Within r²SCAN, selenium substituting for oxygen in Rb2IrO2F4 in C2/m (1 out of 8) is found to have a total spin magnetic moment of the cell of 4 μB and a largest atomic spin magnetic moment of 0.555 μB. a Ga2Al2PSb3(010) slab in Cm (film 10.5 angstroms in thickness) was studied in HSE, where its ionization energy equals 5.2 eV. Within SevenNet-l3i5+D3(BJ) (machine-learned potential), Mg4Zn3Cd3Se8Te2 in Cm is found to have a Mg2Zn3Se4Te–Mg2Cd3Se4Te mixing energy (R3m endmembers as reference) of -0.028 meV per atom. Within vdW-DF3-opt2, ZrTiFe2 in P4/mmm (remark: doubtful) is found to have a density of states within about 0.4 eV of the Fermi energy of 0.637 states/eV per atom.